Simulation summary

Calculations on Sc<sub>2</sub>Ca<sub>2</sub>Sb<sub>2</sub>P [I4/mmm] with DFT-HSE06 yield a calculated energy band gap of 0.00 eV. With N12, we obtain for Cu<sub>4</sub>AuY<sub>5</sub>(101) surface [P4/mmm] (slab thickness = 10.2 Å) a work function of 3.20 eV. Calculations on a Pt-for-Pd substitution in PdPbCs<sub>2</sub>Cl<sub>6</sub> [Fm-3m] (1 in every 4 substituted) with rev-vdW-DF2 yield a DOS within ~0.4 eV of E<sub>F</sub> of 0.368 states/eV per atom. Calculations on a neutral vacancy on the Ni sublattice in NiPt<sub>2</sub>Mg [P4/mmm] (32 atoms/cell) with DFT-HSE06 (remark: doubtful) yield a total magnetic moment per cell of 11.49 μB. Calculations on the (010) surface of SrRh2Bi2 [P21/m] (4.7 Å film) with MS0 yield a calculated energy band gap of 0.00 eV. Calculations on NbRu2Al [Fm-3m] with revTPSS yield a DOS within ~0.4 eV of E<sub>F</sub> of 0.116 states/eV per atom. With MS0, we obtain for a neutral vacancy on the Si sublattice in Al<sub>2</sub>CaSi<sub>2</sub> [P6<sub>3</sub>/mmc] (30 atoms/cell) a DOS within ~0.4 eV of E<sub>F</sub> of 0.218 states/eV per atom. With SCAN+rVV10, we obtain for Ni6SiS2 [I4mm] a DOS within ~0.4 eV of E<sub>F</sub> of 0.604 states/eV per atom. With BLYP, we obtain for an In-for-Pt substitution (next to 3 S and 3 Se) in a sheet of Pt<sub>3</sub>VS<sub>4</sub>Se<sub>4</sub> (1 in every 9 substituted) (remark: doubtful: it includes the strain energy of another functional's geometry) a substitution energy of 0.11 eV. With SevenNet-l3i5 (machine-learned potential), we obtain for Al<sub>4</sub>CuAg(11-20) surface [P3m1] (slab thickness = 4.2 Å) (remark: doubtful: the cells may differ in a second way, such as a distortion that only some of them made, so their differences needn't come from the stated change) a surface energy σ of 0.96 J m-2. Calculations on the (11-20) surface of UBi2O6 [P-3m1] (5.8 Å film) with DFT-r2SCAN yield an EA of 3.92 eV. With DFT-r2SCAN, we obtain for the (010) surface of Pd2In [Pnma] (4.2 Å film) (remark: doubtful: the cells may differ in a second way, such as a distortion that only some of them made, so their differences needn't come from the stated change) a work function of 4.48 eV. Calculations on Ga<sub>5</sub>CuPd<sub>6</sub> [P2/m] with HSE12s yield a calculated energy band gap of 0.00 eV. With DFT-PBEsol, we obtain for PtRhMo(110) surface [I4mm] (slab thickness = 5.8 Å) a surface energy σ of 2.95 J m-2. Calculations on a La-for-K substitution in TaHfK<sub>2</sub>O<sub>6</sub> [Fm-3m] (1 in every 8 substituted) with DFT-PBEsol yield a substitution energy of -7.97 eV. Calculations on an In-for-Cd substitution (site 1 of 6) in ZnCd<sub>6</sub>S<sub>2</sub>Se<sub>5</sub> [R3m] (1 in every 24 substituted) with DFT-r2SCAN yield a substitution energy of 0.86 eV. With SOGGA, we obtain for BiCuS<sub>2</sub> [R-3m] a calculated energy band gap of 0.74 eV. In the lab, BiCuS2 (Pnma) shows a band gap of 1.65 eV. Calculations on a Zn-for-In substitution in InCu<sub>3</sub>BaS<sub>4</sub> [Ama2] (1 in every 4 substituted) with r2SCAN+SOC (remark: doubtful: it includes the strain energy of another functional's geometry) yield a substitution energy of 0.09 eV. With DFT-r2SCAN, we obtain for a neutral Ga interstitial in In3GaAl4N8 [P3m1] (48-atom cell, from the pure elements) a defect formation enthalpy ΔH<sub>f</sub> of 5.50 eV. Calculations on ordered Mg<sub>0.5</sub>Cd<sub>1.5</sub>Cu<sub>3</sub>Si [P3m1] with DFT-HSE06 (remark: doubtful: it includes the strain energy of another functional's geometry) yield a mixing enthalpy with respect to P63/mmc Mg<sub>2</sub>Cu<sub>3</sub>Si and P63/mmc Cd<sub>2</sub>Cu<sub>3</sub>Si of -5.374 meV/atom. Calculations on PtMoTi<sub>3</sub>(001) surface [Cmcm] (slab thickness = 8.8 Å) with mBEEF yield a work function of 4.45 eV. With DFT-r2SCAN, we obtain for MoZr<sub>3</sub>C<sub>2</sub>N<sub>2</sub> [Cm] a cell volume per atom of 12.0 Å3/atom. Calculations on PdCs<sub>2</sub>S<sub>2</sub>(010) surface [Immm] (slab thickness = 7.4 Å) with r2SCAN+SOC yield a surface energy σ of 0.45 J m-2. With DFT-PBEsol, we obtain for a (10-11) surface slab of ZrGe<sub>2</sub>O<sub>6</sub> (≈12-Å-thick layer, indices in the ordered crystal's lattice basis) a cell length a of 4.879 Å, a unit cell dimension b of 6.686 Å, a mean nearest-neighbour (NN) spacing of 1.875 Å and a thickness between the outermost atoms of 11.61 Å.